{"compound": "As₂Se₂S", "space_group": "R3̄m, #166", "method": "r²SCAN+rVV10", "average volume per atom [Å^3/atom]": 22.1}
{"compound": "PdBr₂", "space_group": "Pnma, #62", "method": "DFT-r2SCAN", "density ρ [g/cm³]": 5.03, "ΔE vs. competing phases [meV/atom]": 15, "cohesive energy of the solid [eV atom⁻¹]": 2.67, "experimental value": "PdBr2 (P21/c): cohesive energy 2.47 eV per atom (heats of formation); PdBr2 (monoclinic, P21/c): density 5.173 g/cm³ (289 K)"}